First-principles data

formula & space group & functional & result \\
\hline
intermetallic Co5Ni2Rh & Pmmn & r2SCAN meta-GGA & magnetic moment 1.44 Bohr magnetons per atom \\
Sr2Ir3As4 & Fmmm & r2SCAN meta-GGA & As quadrupolar coupling constant C_Q (absolute value) 104 MHz; highest-frequency As NQR line 52.3 MHz \\
C14H4N2O8Zn2 & P4_2/mnm & r2SCAN+rVV10 & Zn 3d orbital occupancy per atom 9.9; Zn 3d-band center vs. VBM (occupied states) -3.75 eV; C 2p orbital occupancy per atom 2.5; C 2p-band center vs. VBM (occupied states) -5.32 eV; O 2p orbital occupancy per atom 4.8; O 2p-band center vs. VBM (occupied states) -2.84 eV \\
niobium ruthenium boride (Nb3Ru5B2) & P4/mbm & r2SCAN meta-GGA & plasma frequency ω_p 2.72 eV; Fermi velocity v_F (rms) 4.31 ×10⁵ m/s; resistivity–mean free path product (ρλ) 31.6 ×10⁻¹⁶ Ω m²; lowest plasma frequency ω_p 1.26 eV; highest plasma frequency ω_p in any direction 4.36 eV; ρλ along the most favorable axis 13.8 ×10⁻¹⁶ Ω m² \\
Ce2Re2Si2C & C2/m & r2SCAN meta-GGA & enthalpy of formation -0.62 eV per atom \\
barium calcium iron oxide (BaCaFe4O7) & Cc & r2SCAN+U & second-order elastic constant C46 -5.5 GPa \\
C12H12Cl2N2O3 & P-1 & r2SCAN+rVV10 & C–Cl nearest-neighbor distance 1.74 angstrom \\
Sr2La6Cu3TiO16 & Cmmm & r2SCAN shifted to the HSE06 gap & energy at which direct absorption first reaches 1 per micrometre 3.65 eV; calculated E_onset − E_g 0.30 eV; energy at which direct absorption first reaches 10 per micrometre 3.89 eV; direct contribution to the absorption coefficient at 589 nm 0.00 per μm; ideal solar cell efficiency for a 0.5 μm thick absorber with direct absorption only 0.7 % \\
La2RhZn6 & P-3m1 & r2SCAN meta-GGA & Zn 3d orbital occupancy per atom 10; DOS-weighted average of E − E_F over occupied Zn 3d states -7.30 eV \\
potassium yttrium plutonium sulfide (K3Y2PuS6) & C2/m & r2SCAN+rVV10 & E(VB) − E(VB−1) in the spin channel of the valence-band maximum 0.10 eV; energy offset to the valence-band maximum of the other spin channel 1.49 eV \\
yttrium ruthenium antimonide (Y4RuSb) & C2/c & r2SCAN meta-GGA & average Bader charge of Y 1.23 e; average Bader charge of Ru -2.72 e; average Bader charge of Sb -2.18 e \\
intermetallic SrMgCu4 & F-43m & r2SCAN meta-GGA & Cu 3d orbital occupancy per atom 9.8; DOS-weighted average of E − E_F over occupied Cu 3d states -2.94 eV \\
Cs2Te & Pnma & r2SCAN+rVV10 & EFG tensor eigenvalue V_zz for Te 0.76 ×10²¹ V/m²; EFG asymmetry parameter η at the Te site 0.16 \\
Sr2Ag3Zn4Sn & P-4m2 & r2SCAN meta-GGA & imaginary dielectric function ε_2 (interband only) at 0.5 eV 108; imaginary dielectric function ε_2 (interband only) at 0.75 eV 57; imaginary dielectric function ε_2 (interband only) at 1 eV 32; imaginary dielectric function ε_2 (interband only) at 1.25 eV 29; imaginary dielectric function ε_2 (interband only) at 1.5 eV 22; imaginary dielectric function ε_2 (interband only) at 2 eV 19 \\
cesium scandium protactinium sulfide (Cs2Sc2PaS6) & C2/m & r2SCAN+rVV10 & enthalpy of formation -2.01 eV per atom \\
intermetallic MnFeZn2 & I4/mmm & r2SCAN meta-GGA & imaginary dielectric function ε_2 (interband only) at 3 eV 11; imaginary dielectric function ε_2 (interband only) at 5 eV 7.8 \\
C14H11Br2Cu2N5 & P-1 & r2SCAN+rVV10 & average volume per atom 10.7 Å³ per atom \\
niobium nickel antimonide (NbNi12Sb3) & P4/mmm & r2SCAN meta-GGA & average Bader charge of Nb 1.28 e; average Bader charge of Ni -0.17 e; average Bader charge of Sb 0.26 e \\
intermetallic CoPt2 & Immm & r2SCAN meta-GGA & mass density 17.6 g cm⁻³ \\
rubidium sodium copper sulfide (RbNa2CuS2) & I4/mmm & r2SCAN+rVV10 & enthalpy of formation -1.03 eV per atom \\
KSrBe2(BO3)2F & P6_3/m & r2SCAN meta-GGA & EFG tensor eigenvalue V_zz for K -1.35 ×10²¹ V/m²; EFG asymmetry parameter η at the K site 0.00; K quadrupolar coupling constant C_Q (absolute value) 1.97 MHz; highest-frequency K NQR line 0.986 MHz; EFG tensor eigenvalue V_zz for Sr -7.35 ×10²¹ V/m²; EFG asymmetry parameter η at the Sr site 0.00 \\
Ag2TaSe4 & P-42m & r2SCAN+rVV10 & Fermi-level DOS including spin-orbit effects 0.79 per eV per atom \\
calcium platinum gallium silicide (Ca2Pt4Ga3Si) & P-4m2 & r2SCAN meta-GGA & ρλ figure of merit along the worst transport axis 31.7 ×10⁻¹⁶ Ω m² \\
C14H10CoN6O4 & Cc & r2SCAN+rVV10 & average volume per atom 10.7 Å³ per atom \\
MoNF3 & P-1 & r2SCAN+rVV10 & B_0 21 GPa \\
ZnSn2O2(PO4)2 & Fdd2 & r2SCAN meta-GGA & P 3p orbital occupancy per atom 1.1; P 3p-band center vs. VBM (occupied states) -4.95 eV; O 2p orbital occupancy per atom 5.1; O 2p-band center vs. VBM (occupied states) -2.55 eV \\
intermetallic BaPdAuGa2 & P4/nmm & r2SCAN meta-GGA & ρλ figure of merit along the worst transport axis 27.8 ×10⁻¹⁶ Ω m² \\
RbPbSbO4 & P2_1/m & r2SCAN meta-GGA & splitting of the top two valence bands 0.00 eV \\
scandium indium carbide (Sc2InC) & R-3m & r2SCAN meta-GGA & Re ε_r at 633 nm wavelength 3.3; ε_2 at 633 nm 12 \\
barium thallium bromide (Ba3TlBr) & P2_1/m & r2SCAN+rVV10 & average Bader charge of Ba 0.99 e; average Bader charge of Tl -2.06 e; average Bader charge of Br -0.91 e \\
intermetallic Sr6PtAu5 & Cmmm & r2SCAN meta-GGA & second-order elastic constant C11 73.1 GPa; second-order elastic constant C12 33.6 GPa; second-order elastic constant C13 32.0 GPa; second-order elastic constant C22 73.2 GPa; second-order elastic constant C23 32.1 GPa; second-order elastic constant C33 73.6 GPa \\
strontium scandium silver antimonide (Sr2ScAg3Sb4) & P-4m2 & r2SCAN+rVV10 & average Bader charge of Sr 1.44 e; average Bader charge of Sc 1.45 e; average Bader charge of Ag -0.34 e; average Bader charge of Sb -0.82 e \\